We ran r2SCAN+rVV10 on a surface Zr atom (bonded to 6 O, and to N of the adsorbate; 1.5 Å below the adsorbate-free surface's top heavy atom) beside intact adsorbed NMe3 on (1̄11)-oriented monoclinic ZrO₂ after surface hydroxylation (4.5 × 10¹⁴ OH/cm² in bridging sites) (coverage = 0.75/nm2) and found that its shortest bond length Zr-O is 2.06 Å, its longest bond length Zr-O is 2.35 Å and its bond length Zr-N (to the adsorbate) is 2.57 Å.